{"compound": "hydroxylated α-cristobalite SiO2(101) (single silanols, 4.9 OH/nm²)", "system": "reaction O-AlEt2* + H2 → O-AlHEt* + C2H6 (co-reactant's ligand exchange; following O-H* + AlEt3 → O-AlEt2* + C2H6; the grafted Al is bonded to one O and one OH of the surface), 1.63 nm² surface cell", "method": "r2SCAN+rVV10", "highest occupied level of the slab (before the step, relative to vacuum) [eV]": -5.91, "lowest unoccupied level of the slab (before the step, relative to vacuum) [eV]": -1.64, "change in the cell's outward dipole (at the transition state, from the surface before the step) [e Å]": 0.29}